Calculated properties

crystal	symmetry	method	remark	result
Al$_4$PAs$_3$	Pm, no. 6	TPSS	-	orientationally averaged effective hole mass (harmonic average) 0.334 m_0
Ge$_2$Ga$_2$Te$_5$	P-3m1, no. 164	DFT-LDA	without LO-TO splitting	highest phonon wavenumber at q = 0 (without LO–TO splitting) 185 cm-1